DFT results

S3 Sc2 [Fddd]
functional: HISS
theoretical width of the largest electronic gap close to E_F: 2.471 eV
theoretical HOMO-LUMO gap: 2.471 eV
lab value: band gap 2.8 eV

Hf2 N4 Ti1 V1 [R-3m], O(N) (next to 3 Hf and 3 V), 6.25% O substitution
functional: GGA-PBEsol
D(E) averaged from about 0.4 eV below to about 0.4 eV above E_F: 0.401 states/eV per atom
net spin magnetization integrated over the cell: 0.088 μB
spin polarization around the Fermi energy: -3.55 %

Ta2NbP, (010) film, about 14 Å thick (on the ordered crystal's own axes), with V for the outermost Nb
functional: HSE
electron work function: 4.56 eV

SnSi7Ge8 [P-4m2], Pb substituting for Si (site 3 of 4), 1 in 14
functional: rev-vdW-DF2
theoretical HOMO-LUMO gap: 0.115 eV

C3 Hf2 Nb1 [I4/mmm]
functional: GGA-PBEsol
remark: without LO-TO splitting
maximum zone-center phonon frequency (no LO-TO splitting): 657 cm^-1

Ag1 Au1 Ca1 Pd1 [I-4m2], Cd(Au), sublattice concentration 1/8
functional: r²SCAN
D(E) averaged from about 0.4 eV below to about 0.4 eV above E_F: 0.284 states/eV per atom

I3 In1 Sn1 [Cmcm], Cl(I) (site 2 of 2), sublattice concentration 1/18
functional: r²SCAN
remark: doubtful: it includes the strain energy of another functional's geometry
substitution energy E_sub: -0.47 eV

Mo1 O2 Sc1(11-20) surface [R-3m], thickness t = 7.6 Å
functional: HSE
remark: doubtful: a missing or small moment may come from starting with too little spin, or none
D(E) averaged from about 0.2 eV below to about 0.2 eV above E_F: 0.150 states/eV per atom